First-principles data

L12 titanium trialuminide (space group Pm-3m, cubic) | HSE12s | near-Fermi-level density of states (DOS, window half-width ≈ 0.4 eV): 0.448 states/eV per atom
monoclinic N1 O1 Sc2 (space group C2/c, monoclinic), (001) facet, 4.4 Å film | WC | electron work function: 0.98 eV
monoclinic As4 Ga4 In1 N1 (space group Cm, monoclinic) | HSE06 | theoretical energy gap between occupied and unoccupied states: 0.163 eV
Ca2Cu4AlGe3 (space group P-4m2), neutral Cu vacancy (site 3 of 3), 30-atom cell, from the pure elements | HSE06 (remark: doubtful: it includes the strain energy of another functional's geometry) | formation enthalpy: 1.01 eV